Relaxed structures from a DFT study of interstitial H near the interface of pseudomorphic Al0.5Ga0.5N on GaN(0001)

They can include metastable forms and reference structures, such as a clean host or a free molecule. Learned potentials proposed many of the starting structures, and made any amorphous part.

A periodic cell (Al80Ga240HN320, net moment 1 μB), relaxed in HSE06:
641
Lattice="12.7344 11.0283 0 -12.7344 11.0283 0 0 0 25.6158" pbc="T T T"
N 0.001 1.84 0.726
N -4.778 4.594 0.681
N -1.591 4.595 0.724
N 1.589 4.593 0.679
N 4.777 4.595 0.724
N -6.37 7.352 0.681
N -3.184 7.354 0.724
N -0.004 7.351 0.678
N 3.186 7.353 0.723
N 6.366 7.352 0.679
N -11.141 10.111 0.726
N -7.962 10.109 0.681
N -4.774 10.111 0.726
N -1.596 10.109 0.679
N 1.593 10.112 0.723
N 4.774 10.109 0.679
N 7.96 10.111 0.726
N 11.14 10.109 0.681
N -9.554 12.866 0.681
N -6.366 12.867 0.726
N -3.186 12.865 0.681
N 0 12.869 0.724
N 3.182 12.866 0.679
N 6.368 12.868 0.726
N 9.548 12.865 0.681
N -4.778 15.622 0.681
N -1.591 15.625 0.725
N 1.589 15.623 0.681
N 4.777 15.625 0.725
N -3.182 18.382 0.725
N -0.003 18.38 0.681
N 3.185 18.382 0.726
Ga -3.19 3.673 1.333
Ga 0.004 3.679 1.347
Ga 3.178 3.674 1.334
Ga -4.782 6.431 1.333
Ga -1.59 6.435 1.343
Ga 1.586 6.43 1.329
Ga 4.782 6.435 1.343
Ga -9.547 9.194 1.347
Ga -6.373 9.188 1.334
Ga -3.179 9.193 1.347
Ga -0.006 9.188 1.329
Ga 3.188 9.194 1.343
Ga 6.361 9.188 1.333
Ga 9.555 9.194 1.347
Ga -7.965 11.945 1.334
Ga -1.597 11.945 1.333
Ga 4.769 11.945 1.333
Ga 11.137 11.945 1.334
Ga -11.138 11.951 1.347
Ga -4.771 11.95 1.347
Ga 1.596 11.953 1.343
Ga 7.963 11.95 1.347
Ga -6.363 14.707 1.347
Ga -3.189 14.702 1.334
Ga 0.004 14.708 1.347
Ga 3.178 14.702 1.333
Ga 6.371 14.707 1.347
Ga -4.781 17.459 1.333
Ga -1.588 17.465 1.347
Ga 1.586 17.459 1.334
Ga 4.779 17.465 1.347
Ga -0.006 20.216 1.334
N -3.187 3.674 3.295
N 0.001 3.678 3.304
N 3.181 3.676 3.295
N -4.779 6.432 3.295
N -1.596 6.432 3.297
N 1.589 6.432 3.289
N 4.781 6.432 3.297
N -9.55 9.192 3.304
N -6.37 9.19 3.295
N -3.182 9.191 3.303
N -0.003 9.19 3.289
N 3.185 9.192 3.297
N 6.364 9.189 3.295
N 9.551 9.192 3.304
N -11.142 11.949 3.304
N -7.962 11.947 3.295
N -4.774 11.948 3.304
N -1.594 11.946 3.295
N 4.772 11.946 3.295
N 7.959 11.948 3.304
N 11.14 11.947 3.296
N 1.593 11.954 3.297
N -6.365 14.705 3.303
N -3.186 14.703 3.295
N 0.001 14.707 3.303
N 3.181 14.705 3.295
N 6.368 14.705 3.304
N -4.777 17.46 3.295
N -1.59 17.463 3.303
N 1.589 17.461 3.295
N 4.776 17.463 3.303
N -0.003 20.218 3.295
Ga -0.002 1.838 3.931
Ga -4.776 4.596 3.934
Ga -1.595 4.594 3.929
Ga 1.592 4.597 3.934
Ga 4.775 4.594 3.929
Ga 3.186 7.35 3.918
Ga -6.368 7.353 3.934
Ga -3.187 7.351 3.929
Ga -0.004 7.351 3.921
Ga 6.368 7.352 3.933
Ga -11.145 10.11 3.931
Ga -7.959 10.11 3.934
Ga -4.777 10.109 3.931
Ga -1.591 10.109 3.934
Ga 1.59 10.113 3.918
Ga 4.774 10.109 3.934
Ga 7.956 10.109 3.931
Ga 11.142 10.11 3.934
Ga -9.551 12.867 3.935
Ga -6.368 12.865 3.931
Ga -3.183 12.867 3.934
Ga -0.002 12.868 3.929
Ga 3.184 12.869 3.933
Ga 6.365 12.866 3.931
Ga 9.55 12.866 3.934
Ga -4.775 15.624 3.934
Ga -1.594 15.624 3.931
Ga 1.592 15.625 3.934
Ga 4.774 15.624 3.931
Ga -3.185 18.38 3.931
Ga 0 18.382 3.934
Ga 3.182 18.381 3.931
N -0.001 1.838 5.891
N -4.777 4.595 5.893
N -1.596 4.591 5.89
N 1.591 4.597 5.893
N 4.777 4.591 5.89
N -0.02 7.341 5.872
N 3.201 7.341 5.87
N -6.369 7.353 5.892
N -3.19 7.352 5.89
N 6.371 7.352 5.892
N -11.144 10.11 5.891
N -7.96 10.11 5.892
N -4.776 10.109 5.891
N -1.591 10.109 5.893
N 1.59 10.131 5.87
N 4.773 10.109 5.893
N 7.957 10.109 5.891
N 11.142 10.11 5.892
N -9.552 12.867 5.893
N -6.367 12.865 5.891
N -3.184 12.866 5.893
N -0.003 12.871 5.89
N 3.185 12.871 5.892
N 6.365 12.866 5.891
N 9.549 12.865 5.893
N -4.776 15.623 5.892
N -1.594 15.625 5.891
N 1.591 15.625 5.892
N 4.774 15.625 5.891
N -3.184 18.381 5.891
N 0 18.382 5.892
N 3.182 18.381 5.891
Ga -3.186 3.674 6.525
Ga -0.002 3.677 6.525
Ga 3.183 3.678 6.525
Ga -4.779 6.433 6.525
Ga -1.601 6.429 6.521
Ga 1.591 6.441 6.519
Ga 4.781 6.429 6.521
Ga -9.552 9.191 6.524
Ga -6.368 9.191 6.525
Ga -3.184 9.19 6.524
Ga 0.006 9.187 6.519
Ga 3.175 9.186 6.518
Ga 6.365 9.19 6.525
Ga 9.549 9.19 6.524
Ga -11.144 11.948 6.525
Ga -7.96 11.948 6.525
Ga -4.776 11.946 6.525
Ga -1.592 11.947 6.525
Ga 4.774 11.947 6.525
Ga 7.956 11.947 6.525
Ga 11.142 11.948 6.525
Ga 1.59 11.955 6.521
Ga -6.367 14.702 6.524
Ga -3.184 14.705 6.525
Ga -0.002 14.707 6.525
Ga 3.183 14.707 6.525
Ga 6.365 14.704 6.524
Ga -4.774 17.461 6.525
Ga -1.593 17.462 6.525
Ga 1.591 17.462 6.525
Ga 4.773 17.462 6.525
Ga -0.001 20.219 6.525
H 1.592 8.272 7.428
N -3.185 3.676 8.483
N -0.004 3.671 8.486
N 3.184 3.672 8.483
N -4.777 6.434 8.483
N -1.595 6.432 8.484
N 1.591 6.414 8.501
N 4.775 6.432 8.484
N -9.553 9.19 8.485
N -6.37 9.19 8.482
N -3.19 9.191 8.486
N -0.018 9.2 8.501
N 3.199 9.2 8.503
N 6.371 9.191 8.483
N 9.551 9.19 8.485
N -11.144 11.946 8.486
N -7.959 11.946 8.482
N -4.777 11.947 8.486
N 1.59 11.949 8.484
N 7.958 11.948 8.486
N 11.14 11.946 8.482
N -1.596 11.952 8.483
N 4.777 11.952 8.484
N -6.369 14.704 8.485
N -3.185 14.707 8.482
N -0.002 14.705 8.485
N 3.183 14.705 8.483
N 6.366 14.706 8.485
N -4.776 17.462 8.483
N -1.593 17.462 8.485
N 1.591 17.462 8.483
N 4.773 17.462 8.485
N -0.001 20.218 8.483
Ga -0.004 1.834 9.119
Ga -4.775 4.597 9.116
Ga -1.595 4.594 9.119
Ga 1.591 4.578 9.124
Ga 4.773 4.593 9.119
Ga -0.006 7.35 9.124
Ga 3.187 7.348 9.127
Ga -6.368 7.353 9.116
Ga -3.187 7.352 9.119
Ga 6.368 7.353 9.116
Ga -11.145 10.108 9.119
Ga -7.96 10.109 9.116
Ga -4.782 10.109 9.119
Ga -1.608 10.119 9.124
Ga 1.589 10.115 9.127
Ga 4.79 10.119 9.124
Ga 7.96 10.109 9.119
Ga 11.143 10.109 9.116
Ga -9.55 12.864 9.116
Ga -6.37 12.865 9.119
Ga -3.186 12.87 9.116
Ga -0.003 12.867 9.119
Ga 3.184 12.868 9.116
Ga 6.367 12.869 9.119
Ga 9.551 12.867 9.116
Ga -4.776 15.625 9.116
Ga -1.594 15.623 9.118
Ga 1.591 15.624 9.116
Ga 4.773 15.623 9.118
Ga -3.186 18.38 9.118
Ga 0 18.381 9.116
Ga 3.181 18.38 9.118
N -0.004 1.835 11.079
N -4.774 4.597 11.073
N -1.595 4.593 11.079
N 1.592 4.592 11.08
N 4.771 4.593 11.079
N -6.367 7.353 11.073
N -3.188 7.351 11.079
N 0 7.353 11.078
N 3.181 7.35 11.084
N 6.368 7.354 11.074
N -11.147 10.108 11.079
N -7.959 10.11 11.073
N -4.781 10.108 11.079
N -1.595 10.113 11.079
N 1.588 10.109 11.084
N 4.78 10.113 11.08
N 7.956 10.108 11.079
N 11.144 10.11 11.073
N -9.55 12.866 11.074
N -6.371 12.865 11.079
N -3.184 12.869 11.074
N -0.004 12.865 11.079
N 3.185 12.868 11.074
N 6.364 12.866 11.079
N 9.552 12.868 11.073
N -4.775 15.625 11.073
N -1.596 15.622 11.079
N 1.592 15.624 11.073
N 4.772 15.622 11.079
N -3.188 18.379 11.079
N 0.001 18.381 11.073
N 3.18 18.379 11.079
Ga -3.187 3.675 11.716
Ga -0.001 3.675 11.709
Ga 3.181 3.673 11.719
Ga -4.779 6.432 11.716
Ga -1.593 6.433 11.708
Ga 1.588 6.43 11.718
Ga 4.777 6.433 11.708
Ga -9.551 9.191 11.706
Ga -6.372 9.189 11.717
Ga -3.186 9.191 11.708
Ga -0.006 9.19 11.718
Ga 3.186 9.193 11.707
Ga 6.366 9.189 11.719
Ga 9.552 9.191 11.706
Ga -11.142 11.948 11.706
Ga -7.962 11.945 11.717
Ga -4.775 11.949 11.706
Ga -1.597 11.949 11.719
Ga 4.773 11.949 11.719
Ga 7.96 11.949 11.706
Ga 11.138 11.945 11.717
Ga 1.592 11.95 11.708
Ga -6.367 14.705 11.706
Ga -3.188 14.704 11.716
Ga 0 14.706 11.705
Ga 3.18 14.704 11.716
Ga 6.368 14.706 11.706
Ga -4.779 17.46 11.716
Ga -1.591 17.463 11.706
Ga 1.588 17.46 11.716
Ga 4.776 17.463 11.706
Ga -0.004 20.217 11.716
N -3.215 3.659 13.684
N 0.029 3.693 13.662
N 3.153 3.658 13.686
N -4.807 6.416 13.684
N 1.56 6.415 13.685
N -1.563 6.451 13.662
N 4.805 6.451 13.662
N -9.521 9.208 13.66
N -6.399 9.173 13.684
N -3.155 9.208 13.662
N -0.032 9.173 13.685
N 3.214 9.209 13.661
N 6.337 9.173 13.686
N 9.58 9.208 13.661
N -7.99 11.93 13.684
N -1.623 11.931 13.686
N 4.744 11.931 13.686
N 11.111 11.93 13.684
N -11.113 11.965 13.661
N -4.746 11.965 13.661
N 1.621 11.966 13.662
N 7.988 11.965 13.661
N -6.338 14.722 13.66
N -3.215 14.687 13.684
N 0.029 14.722 13.66
N 3.152 14.687 13.684
N 6.397 14.722 13.66
N -4.807 17.444 13.684
N 1.56 17.444 13.684
N -1.562 17.479 13.66
N 4.805 17.479 13.66
N -0.031 20.201 13.684
Ga 0.001 1.839 14.28
Al -4.778 4.595 14.265
Ga -1.591 4.596 14.28
Al 1.589 4.594 14.266
Ga 4.777 4.596 14.28
Al -6.37 7.352 14.265
Ga -3.183 7.354 14.28
Al -0.002 7.352 14.266
Ga 3.185 7.354 14.279
Al 6.365 7.351 14.267
Ga -11.141 10.111 14.279
Al -7.961 10.109 14.265
Ga -4.775 10.111 14.28
Al -1.595 10.109 14.266
Ga 1.593 10.111 14.279
Al 4.774 10.109 14.266
Ga 7.961 10.111 14.28
Al 11.14 10.109 14.265
Al -9.553 12.865 14.266
Ga -6.366 12.868 14.279
Al -3.186 12.866 14.266
Ga 0.001 12.869 14.28
Al 3.181 12.867 14.267
Ga 6.369 12.869 14.28
Al 9.549 12.866 14.265
Al -4.778 15.623 14.265
Ga -1.59 15.625 14.279
Al 1.59 15.623 14.265
Ga 4.777 15.625 14.279
Ga -3.182 18.382 14.279
Al -0.002 18.38 14.265
Ga 3.185 18.382 14.279
N 0.028 1.855 16.238
N -4.809 4.577 16.162
N -1.564 4.612 16.238
N 1.558 4.577 16.162
N 4.803 4.612 16.238
N -6.401 7.334 16.162
N -0.034 7.334 16.162
N 6.334 7.334 16.163
N -3.156 7.369 16.238
N 3.211 7.369 16.237
N -11.115 10.126 16.237
N -7.992 10.091 16.162
N -4.748 10.126 16.238
N -1.625 10.091 16.162
N 1.619 10.126 16.237
N 4.742 10.091 16.162
N 7.987 10.126 16.238
N 11.109 10.091 16.162
N -9.584 12.847 16.163
N -3.217 12.848 16.162
N 3.15 12.848 16.162
N 9.517 12.848 16.162
N -6.34 12.883 16.237
N 0.028 12.883 16.238
N 6.395 12.883 16.238
N -4.809 15.605 16.162
N -1.564 15.64 16.237
N 1.558 15.605 16.162
N 4.803 15.64 16.237
N -3.156 18.397 16.237
N -0.033 18.362 16.162
N 3.211 18.397 16.237
Ga -3.194 3.671 16.806
Al 0.004 3.679 16.801
Ga 3.173 3.671 16.806
Ga -4.786 6.428 16.806
Al -1.588 6.437 16.801
Ga 1.582 6.428 16.805
Al 4.78 6.437 16.801
Al -9.546 9.193 16.801
Ga -6.378 9.185 16.805
Al -3.18 9.194 16.801
Ga -0.01 9.185 16.805
Al 3.188 9.194 16.801
Ga 6.357 9.185 16.806
Al 9.555 9.194 16.801
Ga -7.969 11.942 16.805
Ga -1.602 11.942 16.805
Ga 4.765 11.942 16.805
Ga 11.132 11.942 16.805
Al -11.138 11.95 16.801
Al -4.771 11.951 16.801
Al 1.596 11.951 16.801
Al 7.963 11.951 16.801
Al -6.363 14.708 16.801
Ga -3.194 14.7 16.805
Al 0.004 14.708 16.801
Ga 3.173 14.7 16.805
Al 6.371 14.708 16.801
Ga -4.785 17.456 16.805
Al -1.587 17.465 16.801
Ga 1.582 17.456 16.805
Al 4.78 17.465 16.801
Ga -0.01 20.213 16.805
N 0.033 3.696 18.695
N -1.559 6.453 18.696
N 4.809 6.453 18.696
N -9.518 9.21 18.695
N -3.15 9.21 18.695
N 3.217 9.21 18.695
N 9.584 9.21 18.696
N -11.109 11.967 18.696
N -4.742 11.967 18.696
N 1.625 11.967 18.695
N 7.992 11.967 18.696
N -6.334 14.724 18.696
N 0.033 14.725 18.695
N 6.4 14.724 18.695
N -1.558 17.482 18.695
N 4.809 17.482 18.695
N -3.216 3.658 18.765
N 3.151 3.658 18.765
N -4.808 6.415 18.765
N 1.559 6.415 18.764
N -6.4 9.172 18.765
N -0.032 9.172 18.764
N 6.335 9.172 18.765
N -7.991 11.929 18.765
N -1.624 11.929 18.765
N 4.743 11.929 18.765
N 11.11 11.929 18.765
N -3.216 14.687 18.765
N 3.151 14.687 18.765
N -4.808 17.444 18.765
N 1.559 17.444 18.765
N -0.032 20.201 18.765
Ga 0.008 1.843 19.334
Al -4.782 4.592 19.333
Ga -1.584 4.6 19.334
Al 1.585 4.592 19.333
Ga 4.783 4.6 19.334
Al -6.374 7.349 19.333
Al -0.006 7.349 19.333
Al 6.361 7.349 19.333
Ga -3.176 7.357 19.334
Ga 3.191 7.357 19.334
Ga -11.135 10.114 19.334
Al -7.966 10.106 19.333
Ga -4.768 10.114 19.334
Al -1.598 10.106 19.333
Ga 1.599 10.114 19.334
Al 4.769 10.106 19.333
Ga 7.967 10.114 19.334
Al 11.136 10.106 19.333
Al -9.557 12.863 19.333
Ga -6.36 12.871 19.334
Al -3.19 12.863 19.333
Ga 0.008 12.872 19.334
Al 3.177 12.863 19.333
Ga 6.375 12.872 19.334
Al 9.544 12.863 19.333
Al -4.782 15.62 19.333
Ga -1.584 15.629 19.334
Al 1.585 15.621 19.333
Ga 4.783 15.629 19.334
Ga -3.176 18.386 19.334
Al -0.006 18.378 19.333
Ga 3.191 18.386 19.334
N -4.811 4.575 21.226
N 1.556 4.575 21.225
N -6.403 7.333 21.226
N -0.036 7.332 21.225
N 6.332 7.332 21.226
N -7.995 10.089 21.226
N -1.628 10.089 21.225
N 4.74 10.089 21.225
N 11.107 10.089 21.226
N -9.586 12.846 21.226
N -3.219 12.847 21.226
N 3.148 12.847 21.226
N 9.515 12.846 21.226
N -4.811 15.603 21.226
N 1.556 15.604 21.226
N -0.036 18.361 21.226
N 0.03 1.856 21.295
N -1.562 4.613 21.295
N 4.805 4.613 21.295
N -3.154 7.37 21.295
N 3.213 7.37 21.295
N -11.113 10.127 21.295
N -4.746 10.127 21.295
N 1.621 10.127 21.295
N 7.989 10.127 21.295
N -6.338 12.884 21.295
N 0.03 12.884 21.295
N 6.397 12.884 21.295
N -1.562 15.641 21.295
N 4.805 15.641 21.295
N -3.154 18.398 21.295
N 3.213 18.398 21.295
Ga -3.195 3.67 21.863
Al 0.004 3.679 21.864
Ga 3.173 3.67 21.863
Ga -4.786 6.428 21.863
Al -1.588 6.437 21.864
Ga 1.581 6.427 21.863
Al 4.78 6.436 21.864
Al -9.546 9.194 21.865
Ga -6.378 9.185 21.863
Al -3.179 9.194 21.864
Ga -0.011 9.185 21.863
Al 3.188 9.194 21.864
Ga 6.357 9.185 21.863
Al 9.555 9.194 21.865
Ga -7.97 11.942 21.864
Ga -1.603 11.942 21.863
Ga 4.765 11.942 21.863
Ga 11.132 11.942 21.864
Al -11.138 11.951 21.865
Al -4.771 11.951 21.865
Al 1.596 11.951 21.864
Al 7.963 11.951 21.865
Al -6.362 14.708 21.864
Ga -3.194 14.699 21.863
Al 0.005 14.708 21.864
Ga 3.173 14.699 21.863
Al 6.372 14.708 21.865
Ga -4.786 17.456 21.863
Al -1.587 17.465 21.865
Ga 1.581 17.456 21.863
Al 4.78 17.465 21.865
Ga -0.011 20.213 21.864
N -3.218 3.657 23.822
N 0.035 3.696 23.759
N 3.149 3.657 23.821
N -4.81 6.414 23.822
N 1.557 6.414 23.821
N -1.558 6.454 23.759
N 4.811 6.454 23.759
N -9.516 9.211 23.76
N -6.402 9.171 23.822
N -3.149 9.211 23.759
N -0.035 9.171 23.821
N 3.218 9.211 23.759
N 6.333 9.171 23.821
N 9.585 9.211 23.76
N -7.993 11.928 23.822
N -1.626 11.928 23.821
N 4.741 11.928 23.821
N 11.108 11.928 23.822
N -11.108 11.968 23.76
N -4.741 11.968 23.76
N 1.626 11.969 23.759
N 7.993 11.968 23.76
N -6.332 14.725 23.759
N -3.218 14.685 23.822
N 0.035 14.726 23.759
N 3.149 14.686 23.822
N 6.402 14.725 23.76
N -4.809 17.442 23.822
N 1.557 17.443 23.822
N -1.557 17.482 23.76
N 4.81 17.482 23.76
N -0.034 20.2 23.822
Ga 0.005 1.842 24.389
Al -4.78 4.593 24.397
Ga -1.587 4.598 24.387
Al 1.588 4.593 24.396
Ga 4.78 4.598 24.387
Al -6.372 7.351 24.397
Ga -3.179 7.356 24.387
Al -0.005 7.35 24.395
Ga 3.189 7.356 24.387
Al 6.364 7.351 24.396
Ga -11.138 10.113 24.389
Al -7.963 10.108 24.398
Ga -4.771 10.113 24.389
Al -1.596 10.108 24.396
Ga 1.597 10.113 24.387
Al 4.772 10.108 24.396
Ga 7.964 10.113 24.389
Al 11.138 10.108 24.398
Al -9.555 12.865 24.398
Ga -6.362 12.87 24.389
Al -3.188 12.865 24.397
Ga 0.004 12.87 24.387
Al 3.18 12.865 24.396
Ga 6.372 12.87 24.389
Al 9.546 12.865 24.398
Al -4.779 15.622 24.397
Ga -1.587 15.627 24.389
Al 1.588 15.622 24.397
Ga 4.78 15.627 24.389
Ga -3.179 18.384 24.389
Al -0.004 18.379 24.398
Ga 3.188 18.384 24.389
